Calculated properties

Compound & System & Theory & Remark & Result \\
\hline
(101) face of alpha-cristobalite SiO$_2$ carrying 4.9 hydroxyls per square nanometre as single silanols & surface O atom (bonded to H and Si, and to In of the adsorbate; donating an H bond to O; 0.1 Å below the adsorbate-free surface's top heavy atom) beside the adsorbed product of the step O-InMe2* + NH3 → O-InMe(NH2)* + CH4 (earlier: InMe3 binds at O-H and loses Me as CH4), adsorbed at an areal density of 0.61/nm² & r2SCAN+rVV10 & the product may have lower forms & bonded O–H distance 0.98 angstrom; bonded O–Si distance 1.67 angstrom; bond length between surface O and adsorbate In 2.33 angstrom; H-to-acceptor separation in the H bond donated to oxygen 2.07 angstrom \\
Si(100)-(2×1), with one OH and one H on each dimer, and every OH on the same side of the row & surface O atom (bonded to H and Si, and to Ta of the adsorbate; donating an H bond to O; 0.1 Å below the adsorbate-free surface's top heavy atom) beside intact adsorbed TaF5, coverage 0.85 per nm² & r2SCAN+rVV10 & the surface is metastable, as it has a lower form & bonded O–H distance 0.99 angstrom; bonded O–Si distance 1.74 angstrom; bond length between surface O and adsorbate Ta 2.16 angstrom; H-to-acceptor separation in the H bond donated to oxygen 1.83 angstrom \\
hydroxylated (0001) slab of hexagonal La$_2$O$_3$ (OH coverage: 10.0 nm⁻²) & O atom (in C6H19N3OTa; bonded to H and Ta, and to 2 La of the surface; donating an H bond to O) of the adsorbed product of the step O-Ta(NMe2)4* + H2O → O-Ta(NMe2)3(OH)* + HNMe2 (earlier: Ta(NMe2)5 binds at O-H and loses NMe2 as HNMe2), adsorbed at an areal density of 0.83/nm² & r2SCAN+rVV10 & one of several forms of this termination; the surface is metastable, as it has a lower form; the product may have lower forms & bonded O–H distance 0.97 angstrom; bonded O–Ta distance 2.09 angstrom; minimum O–La bond distance to the substrate 2.68 angstrom; d$_{max}$(O–La_surf) 2.71 angstrom; H-to-acceptor separation in the H bond donated to oxygen 1.99 angstrom; z coordinate relative to the highest non-hydrogen atom of the slab without adsorbate 0.3 angstrom \\
hydroxylated monoclinic ZrO$_2$($\bar{1}$11) surface (4.5 bridging OH/nm²) & surface O atom (bonded to H and Zr, and to Hf of the adsorbate; donating an H bond to O; 0.9 Å above the adsorbate-free surface's top heavy atom) beside reacted HfCp2Cl2 (split into C10H10ClHf (on O) and Cl (on Zr)), adsorbed at an areal density of 0.75/nm² & r2SCAN+rVV10 & other products may be lower & bonded O–H distance 0.98 angstrom; bonded O–Zr distance 2.26 angstrom; bond length between surface O and adsorbate Hf 2.01 angstrom; H-to-acceptor separation in the H bond donated to oxygen 1.73 angstrom \\
hydroxylated α-Al$_2$O$_3$(0001) surface with 5.1 terminal and 5.1 bridging OH groups per nm² & surface O atom (bonded to H and Al, and to B of the adsorbate; accepting an H bond from O; 0.1 Å below the adsorbate-free surface's top heavy atom; one of 2 alike) beside reacted BCl3 (split into BCl2 (on O) and Cl (on Al)), adsorbed at an areal density of 0.73/nm² & r2SCAN+rVV10 & other products may be lower & bonded O–H distance 0.97 angstrom; bonded O–Al distance 2.04 angstrom; bond length between surface O and adsorbate B 1.50 angstrom; length of the hydrogen bond accepted from oxygen, measured between H and the acceptor 1.77 angstrom \\
hydroxylated monoclinic HfO$_2$(001) surface (7.6 bridging OH/nm²) & surface O atom (bonded to H and 2 Hf, and to Ti of the adsorbate; 0.1 Å above the adsorbate-free surface's top heavy atom) beside the adsorbed product of the step O-H* + Ti(OiPr)4 → O-Ti(OiPr)3* + iPrOH, adsorbed at an areal density of 0.95/nm² & r2SCAN+rVV10 & the product may have lower forms & bonded O–H distance 0.96 angstrom; shortest O–Hf bond 2.18 angstrom; longest O–Hf bond length 2.33 angstrom; bond length between surface O and adsorbate Ti 2.11 angstrom \\